DFT results

Calculations on silver incorporated on the ruthenium sublattice at the Σ5 (310) symmetric tilt grain boundary about [001] in CsCl-type RuAl (number of solute atoms per unit GB area = 1.18 nm⁻²) with r2SCAN + Landauer transport (remark: this method missed its lab check on pure metals' clean boundaries; the solute hardly binds there; the solute's site lies off the boundary plane; may not be converged) yield a ΔγGB (specific resistance change from the clean GB) of -0.26 fΩ m², an area-normalized resistance of 2.13 fΩ m², a mean reflection coefficient for electrons of 73.6 % and a specific Landauer conductance (per unit area) of 0.3450 ×10¹⁵ S/m².
With r2SCAN + Landauer transport, we obtain for C at the (21-31) twin boundary in hcp Ru (interstitial, 1.07 solute atoms per nm²) (remark: this method missed its lab check on pure metals' clean boundaries; may not be converged) a ΔγGB (specific resistance change from the clean GB) of -0.042 fΩ m², an area-normalized resistance of 0.725 fΩ m², a mean reflection coefficient for electrons of 52.4 % and a specific Landauer conductance (per unit area) of 0.7224 ×10¹⁵ S/m².
Calculations on θ-CuAl₂ symmetric tilt grain boundary (112)[11̄0] with substitutional S on Al sites (number of solute atoms per unit GB area = 1.21 nm⁻²) with PBEsol + Landauer transport (remark: the same calculation in r2SCAN missed its lab check on pure metals' clean boundaries; may include another fault beside the boundary; a lower structure may exist; may not be converged) yield a ΔγGB (specific resistance change from the clean GB) of 0.156 fΩ m², an area-normalized resistance of 0.672 fΩ m², a mean reflection coefficient for electrons of 40.9 % and a specific Landauer conductance (per unit area) of 0.6080 ×10¹⁵ S/m².
With PBEsol + Landauer transport, we obtain for B occupying an interstitial site at the (101) twin boundary of C54-structured TiSi₂ (1.24 solutes/nm², a < b < c setting) (remark: the same calculation in r2SCAN missed its lab check on pure metals' clean boundaries; the solute hardly binds there; the solute's site lies off the boundary plane; may not be converged) a ΔγGB (specific resistance change from the clean GB) of 0.338 fΩ m², an area-normalized resistance of 1.31 fΩ m², a mean reflection coefficient for electrons of 45.7 % and a specific Landauer conductance (per unit area) of 0.3492 ×10¹⁵ S/m².
With PBEsol + Landauer transport, we obtain for N at the Σ3 (112)[1-10] symmetric tilt grain boundary in fcc Cu (interstitial, 3.19 solute atoms per nm²) (remark: the same calculation in r2SCAN missed its lab check on pure metals' clean boundaries; may not be converged) a ΔγGB (specific resistance change from the clean GB) of 0.504 fΩ m², an area-normalized resistance of 0.608 fΩ m², a mean reflection coefficient for electrons of 40.7 % and a specific Landauer conductance (per unit area) of 0.6696 ×10¹⁵ S/m².
Calculations on Ru substituting for Al at the Σ3 (112)[11̄0] symmetric tilt grain boundary in CsCl-type NiAl (number of solute atoms per unit GB area = 4.98 nm⁻²) with LAK + Landauer transport (remark: the same calculation in r2SCAN missed its lab check on pure metals' clean boundaries; a lower, rearranged form isn't counted; the solute changed the boundary's structure; may not be converged) yield a ΔγGB (specific resistance change from the clean GB) of 0.734 fΩ m², an area-normalized resistance of 1.04 fΩ m², a mean reflection coefficient for electrons of 52.1 % and a specific Landauer conductance (per unit area) of 0.5011 ×10¹⁵ S/m².
Calculations on Al in fcc Ir (at the Σ5 (001) twist GB) (solute in place of Ir, solute density per area 2.71 nm⁻²) with PBEsol + Landauer transport (remark: the same calculation in r2SCAN missed its lab check on pure metals' clean boundaries; may not be converged) yield a ΔγGB (specific resistance change from the clean GB) of 0.121 fΩ m², an area-normalized resistance of 0.722 fΩ m², a mean reflection coefficient for electrons of 59.6 % and a specific Landauer conductance (per unit area) of 0.8249 ×10¹⁵ S/m².
Calculations on S_Sc substitution at the Σ5 (310)[001] STGB in Cu3Au-type Al₃Sc (number of solute atoms per unit GB area = 1.89 nm⁻²) with LAK + Landauer transport (remark: the same calculation in r2SCAN missed its lab check on pure metals' clean boundaries; may not be converged) yield a ΔγGB (specific resistance change from the clean GB) of 0.42 fΩ m², an area-normalized resistance of 2.23 fΩ m², a mean reflection coefficient for electrons of 56.2 % and a specific Landauer conductance (per unit area) of 0.2526 ×10¹⁵ S/m².
With PBEsol + Landauer transport, we obtain for interstitial O at the asymmetric 35.4° grain boundary (1 -4 1)/(-11 -4 5) (Σ27) in fcc Rh (site ranked 1 of 146 from the most stable by a learned potential, 1.09 solute atoms per nm²) (remark: the same calculation in r2SCAN missed its lab check on pure metals' clean boundaries) a ΔγGB (specific resistance change from the clean GB) of -0.009 fΩ m², an area-normalized resistance of 0.447 fΩ m², a mean probability of electron backscattering into the (1 4̄ 1) grain for incidence from that grain of 51.3 %, a mean probability of electron backscattering into the (1̄1 4̄ 5) grain for incidence from that grain of 50.9 % and a specific Landauer conductance (per unit area) of 1.143 ×10¹⁵ S/m².
With r2SCAN + Landauer transport, we obtain for interstitial C impurity at a Σ17 asymmetric high-angle grain boundary in bcc Mo (61.9°, (1 5̄ 5)/(7̄ 1̄ 1)) (MLFF-screened site, rank 54 out of 64 counting from the most stable, areal solute concentration 0.71 atoms/nm²) (remark: this method missed its lab check on pure metals' clean boundaries) a ΔγGB (specific resistance change from the clean GB) of 0.031 fΩ m², an area-normalized resistance of 0.983 fΩ m², a mean probability of electron backscattering into the (1 5̄ 5) grain for incidence from that grain of 52.9 %, a mean probability of electron backscattering into the (7̄ 1̄ 1) grain for incidence from that grain of 55.5 % and a specific Landauer conductance (per unit area) of 0.5510 ×10¹⁵ S/m².
With LAK + Landauer transport, we obtain for S substituting for Si at the Σ11 (113)[1-10] symmetric tilt grain boundary in fluorite CoSi2 (2.13 solute atoms per nm²) (remark: the same calculation in r2SCAN missed its lab check on pure metals' clean boundaries; may not be converged) a ΔγGB (specific resistance change from the clean GB) of 0.92 fΩ m², an area-normalized resistance of 2.98 fΩ m², a mean reflection coefficient for electrons of 70.3 % and a specific Landauer conductance (per unit area) of 0.2362 ×10¹⁵ S/m².
Calculations on Cl on the Si site at the (111) twin boundary in MnP-type NiSi (number of solute atoms per unit GB area = 2.63 nm⁻²) with PBEsol + Landauer transport (remark: the same calculation in r2SCAN missed its lab check on pure metals' clean boundaries; may not be converged) yield a ΔγGB (specific resistance change from the clean GB) of 0.58 fΩ m², an area-normalized resistance of 2.05 fΩ m², a mean reflection coefficient for electrons of 56.0 % and a specific Landauer conductance (per unit area) of 0.2729 ×10¹⁵ S/m².